| crystal | system | method | remark | jump length across the barrier [Å] | Δr<sub>max</sub> of the glass atoms (initial to final state of the jump) [Å] | barrier height of that single hop above the higher of its two minima, at coarser numerical settings [eV] | single-hop migration barrier from the deeper site (coarser settings) [eV] |
|---|---|---|---|---|---|---|---|
| densified a-SiO<sub>2</sub> | one He atom, at one cell's bottleneck, in a ring of 10 Si and 10 O atoms, centred 1.9 Å from the nearest atom of the undisturbed glass, closest contact He to O 2.16 Å | r2SCAN+rVV10 | the glass is a bond-switching model | 3.2 | 0.1 | 0.27 | 0.34 |